Simulation summary

formula; system; method; remark; shortest bond length N-Al [Å]; longest bond length N-Al [Å]; bond length N-C (to the adsorbate) [Å]
clean AlN(10-10); "surface N atom (bonded to 3 Al, and to C of the adsorbate; 0.1 Å above the adsorbate-free surface's top heavy atom) beside intact adsorbed Mo(CO)6, coverage 1.08 per nm²"; r2SCAN+rVV10; a bond of the surface opens; 1.95; 1.96; 1.44